crystal, symmetry, system, functional, remark, result
Li6YLuAs4, C2/m, -, r²SCAN, -, formation energy per atom -1.14 eV atom⁻¹
AlRuTaTi, Pmmm, -, LDA, doubtful: it relaxed to a cell whose proportions differ from the given one's by over 8%, D(E) averaged from about 0.2 eV below to about 0.2 eV above E_F 0.838 states/eV per atom; avg. Fermi velocity v_F 4.163 10⁵ m/s
Zn3HgMg2S6, P3m1, -, GGA-PBEsol, -, m_e* 0.16 mₑ
ZnPb2MgSe4, P-42m, -, LDA, without LO-TO splitting, highest optical phonon frequency at Γ 263 cm-1
NOClF4, I4cm, under 1.5 GPa, r2SCAN+D3(BJ), without LO-TO splitting, highest optical phonon frequency at Γ 2289 cm-1
Bi2HgInP2, Pm, -, SOGGA, -, formation energy per atom 0.09 eV atom⁻¹
ZnW2O4, Fd-3m, -2.25% biaxial strain parallel to (111), PET-MAD-S 1.6 (machine-learned potential), without LO-TO splitting, highest optical phonon frequency at Γ 718 cm-1
LaAlF6, Fm-3m, -, GGA-PBEsol, -, volume 17.6 Å3/atom
Ga2NAs, R3m, -, r²SCAN, -, lattice parameter along the a axis 3.591 Å; cell parameter along the c axis 17.97 Å; density 5.669 g/cc; nearest-neighbor distance averaged over all atoms 2.091 Å; distance from arsenic to the closest atom in its first coordination shell 2.333 Å; maximum distance from As to its first-shell neighbors 2.442 Å
ZnMg5O6, P4/mmm, +3% biaxial strain parallel to (001), PET-MAD-S 1.6 (machine-learned potential), -, strain energy 15.63 meV atom⁻¹; average of the two in-plane principal stresses (tension taken as positive) 8.265 GPa
HgLaCsBr6, P312, under 1 GPa, HSEsol, -, theoretical VBM–CBM gap 3.14 eV
GaAl3Bi4O12, P-1, -, r²SCAN, -, lowest q = 0 optical phonon frequency ν_opt (minus sign if imaginary) -39.11 cm-1
Cs4Au2PBi, Amm2, -, r²SCAN, -, density 6.050 g/cc; nearest-neighbor distance averaged over all atoms 3.073 Å; lattice parameter along the a axis 7.154 Å; unit-cell edge length b 11.47 Å; cell parameter along the c axis 7.793 Å; mean bond length between the Bi site and its 2 nearest neighbours 2.773 Å
ScYO3, Imma, -, r2SCAN+D3(BJ), -, lowest q = 0 optical phonon frequency ν_opt (minus sign if imaginary) -103.1 cm-1; mean high-frequency relative permittivity 4.349; orientationally averaged refractive index in the long-wavelength limit 2.085
Zr2BTe, P63/mmc, -, GGA-PBEsol, without LO-TO splitting, highest optical phonon frequency at Γ 509 cm-1
ZrRhPdAu, Pmmm, +0.8% uniaxial strain along [010], GGA-PBEsol, -, volume 16.0 Å3/atom
Pd2MgCaGe2, P-3m1, -, GAM, -, volume 19.6 Å3/atom
Zn3PbSSe3, P3m1, -, r²SCAN, -, volume 25.1 Å3/atom
HgBaSe2, Amm2, -, LDA, -, directional harmonic mean hole mass ⟨1/m_h*⟩⁻¹ 0.754 mₑ
Ni4ZnCuAl2, Cmmm, -, HSE, -, volume 11.6 Å3/atom
Ag2SrGeSi, I4mm, -, GGA-PBEsol, -, incompressibility 78 GPa
LuBaO6Br, P312, at the lattice parameters of BaLuO6I, GGA-PBEsol, doubtful, static relative permittivity 14.4
K2BaSrI6, R3, "-1.5% biaxial strain in the (0001) plane, other dimensions held", GGA-PBEsol, without LO-TO splitting, highest optical phonon frequency at Γ 125 cm-1
Hg2Cd2S3Te, R3m, -, HISS, doubtful: the gap is so narrow that the bands may be inverted, m_e* 0.07 mₑ